When a freestanding sheet of HgPH₃ (#11) (2-layer-thick film) is calculated with HSE06, the E_vac − E_CBM is 2.6 eV. In the lab, Te (A8, P3121) shows a work function of 4.76 eV (photoelectric). We ran r²SCAN+D3(BJ)+SOC on the (001) facet of tellurium (Te) (#221) (9.5 Å slab) and found that its work function is 4.4 eV.